{"compound": "amorphous InGaZnO4 cooled from the melt at 3 K/ps", "system": "Zn atom (neighbours O at 1.91, 1.92 and 1.96 Å; nearest metal In at 2.81 Å; 2.18 Å from the defect) at an O vacancy (charge +1; the missing O was bonded to 1 In, 1 Ga and 1 Zn; nearest metals In at 1.8 Å, Ga at 2.2 Å, Zn at 2.2 Å, Zn at 2.8 Å and Ga at 3.0 Å)", "method": "LAK on r2SCAN geometries", "remark": "a learned potential made the glass; it may ionize in a larger cell; this form is never the stable one in HSE06", "s contribution to the local spin moment in the PAW sphere [electrons]": 0.029, "α minus β p-electron population in the atom's PAW sphere [electrons]": 0.033, "on-site d spin population (PAW sphere) [electrons]": 0.012}